RuCu2O5 (space group C2/m), neutral O vacancy (1-fold site), 32-atom cell, from the pure elements by r2SCAN meta-GGA => formation energy E$_f$ 2.0 eV
Al$_2$Te$_2$ClBr (space group Cm, #8), neutral aluminum vacancy (V$_\text{Al}$) (next to 1 Br), 36-atom supercell, referenced to the pure elements by MACE-MPA-0 (machine-learned potential) (remark: doubtful: it includes the strain energy of another functional's geometry) => formation energy E$_f$ 3.0 eV
BaZn$_2$GeSi (space group I4mm, #107), neutral antisite zinc on the silicon sublattice (Zn$_\text{Si}$), 25-atom supercell, referenced to the pure elements by MACE-MPA-0 (machine-learned potential) => formation energy E$_f$ 0.2 eV
molybdenum triiodide (MoI$_3$) (space group Pmmn, #59), neutral iodine vacancy (V$_\text{I}$) (site 3 of 4), in the molybdenum-rich limit, using a cell of 32 atoms by rVV10 => formation energy E$_f$ 2.0 eV
RhPtPdSn (space group Pmmm, #47), neutral antisite rhodium on the tin sublattice (Rh$_\text{Sn}$), 32-atom supercell, referenced to the pure elements by r2SCAN+SOC (remark: doubtful: it includes the strain energy of another functional's geometry) => formation energy E$_f$ 2.3 eV
SrPt$_5$Sb (space group P$\bar{1}$, #2), neutral antisite platinum on the antimony sublattice (Pt$_\text{Sb}$), 42-atom supercell, referenced to the pure elements by HSE06 hybrid DFT (remark: doubtful: it includes the strain energy of another functional's geometry) => formation energy E$_f$ 2.7 eV
YAuAgAl (space group F$\bar{4}$3m, #216), neutral antisite yttrium on the gold sublattice (Y$_\text{Au}$), 32-atom supercell, referenced to the pure elements by HSE06 hybrid DFT (remark: doubtful: it includes the strain energy of another functional's geometry) => formation energy E$_f$ 2.2 eV
Sn$_2$Ge$_2$STe$_3$ (space group Pm, #6), neutral tellurium vacancy (V$_\text{Te}$) (next to 1 Ge and 2 Sn), 32-atom supercell, referenced to the pure elements by r2SCAN+rVV10 => formation energy E$_f$ 1.8 eV
SnGe$_{13}$ (space group Imm2, #44), neutral germanium vacancy (V$_\text{Ge}$) (site 3 of 7), in the tin-rich limit, using a cell of 28 atoms by r2SCAN meta-GGA (remark: doubtful: a label or description may not fit the structure that was computed) => formation energy E$_f$ 2.1 eV
NaCl-type tin(II) selenide, neutral interstitial lithium (Li$_\text{i}$), in the tin-rich limit, using a cell of 32 atoms by LAK (remark: doubtful: the cells may differ in a second way, such as a distortion that only some of them made, so their differences needn't come from the stated change) => formation energy E$_f$ -1.6 eV
BaIrPtGa$_2$ (space group P4/nmm, #129), neutral antisite gallium on the iridium sublattice (Ga$_\text{Ir}$), 30-atom supercell, referenced to the pure elements by MACE-MPA-0 (machine-learned potential) => formation energy E$_f$ 0.4 eV
Ti$_5$C$_4$O (space group R$\bar{3}$m, #166), neutral carbon vacancy (V$_\text{C}$) (site 1 of 2), 40-atom supercell, referenced to the pure elements by HSE06 hybrid DFT (remark: doubtful: it includes the strain energy of another functional's geometry) => formation energy E$_f$ 1.7 eV
SnSi7Ge8 (space group Pmm2), neutral Si vacancy (site 1 of 5), 32-atom cell, from the pure elements by MACE-MPA-0 (machine-learned potential) => formation energy E$_f$ 0.8 eV
scandium(III) selenide (Sc$_2$Se$_3$) (space group C2/c, #15), neutral interstitial selenium (Se$_\text{i}$), in the selenium-rich limit, using a cell of 30 atoms by DFT-LDA (remark: doubtful: it includes the strain energy of another functional's geometry) => formation energy E$_f$ 0.7 eV
Ag3Al (space group C2/c), neutral Ag vacancy (next to 9 Ag and 3 Al), 32-atom cell, Ag-rich by DFT-LDA (remark: doubtful: it includes the strain energy of another functional's geometry) => formation energy E$_f$ 1.1 eV
TiMo$_2$SiC$_4$ (space group P3m1, #156), neutral carbon vacancy (V$_\text{C}$) (next to 1 Mo and 3 Ti), 32-atom supercell, referenced to the pure elements by r2SCAN meta-GGA (remark: doubtful: the cell, or its vacuum, may be too small for this result) => formation energy E$_f$ 1.2 eV
Al$_7$As$_6$Sb (space group R3m, #160), neutral interstitial arsenic (As$_\text{i}$), 42-atom supercell, referenced to the pure elements by MACE-MPA-0 (machine-learned potential) => formation energy E$_f$ 2.2 eV
thallium carbodiimide (Tl$_2$CN$_2$) (space group P$\bar{1}$, #2), neutral thallium vacancy (V$_\text{Tl}$) (site 2 of 3), 30-atom supercell, referenced to the pure elements by DFT (PBEsol) => formation energy E$_f$ 1.3 eV
In$_5$Ga$_2$P$_4$As$_3$ (space group Cm, #8), neutral indium vacancy (V$_\text{In}$) (site 2 of 5), 42-atom supercell, referenced to the pure elements by vdW-DF2 (remark: doubtful: it includes the strain energy of another functional's geometry) => formation energy E$_f$ 1.7 eV
Ga$_4$TeSe$_3$ (space group Pmn2$_1$, #31), neutral tellurium vacancy (V$_\text{Te}$), 32-atom supercell, referenced to the pure elements by DFT-LDA (remark: doubtful: it includes the strain energy of another functional's geometry) => formation energy E$_f$ 2.7 eV
CdGa$_5$Al$_5$O$_{16}$ (space group Cm, #8), neutral gallium vacancy (V$_\text{Ga}$) (site 1 of 4), 27-atom supercell, referenced to the pure elements by vdW-DF-cx (remark: doubtful: it includes the strain energy of another functional's geometry) => formation energy E$_f$ 8.8 eV
Pt2NiCu5 (space group Pmmm), neutral Cu vacancy (site 4 of 4), 32-atom cell, from the pure elements by HSE06 hybrid DFT (remark: doubtful: it includes the strain energy of another functional's geometry) => formation energy E$_f$ 1.3 eV
SrYCr$_2$O$_8$ (space group I$\bar{4}$m2, #119), neutral chromium vacancy (V$_\text{Cr}$) (site 1 of 2), 36-atom supercell, referenced to the pure elements by DFT (PBEsol) => formation energy E$_f$ 12.0 eV
Sn2Ge7C3 (space group Cm), neutral Ge vacancy (site 2 of 7), 48-atom cell, from the pure elements by BEEF-vdW (remark: doubtful: it includes the strain energy of another functional's geometry) => formation energy E$_f$ 1.3 eV